{"compound": "clean α-Al2O3(0001)", "system": "surface Al atom (bonded to 3 O, and to C of the adsorbate; 0.3 Å above the adsorbate-free surface's top heavy atom) beside reacted CF2 (split into CF (on Al and O) and F (on Al)), coverage 0.73 per nm²", "method": "r2SCAN+rVV10", "remark": "other products may be lower", "shortest bond length Al-O [Å]": 1.71, "longest bond length Al-O [Å]": 1.74, "bond length Al-C (to the adsorbate) [Å]": 2.19}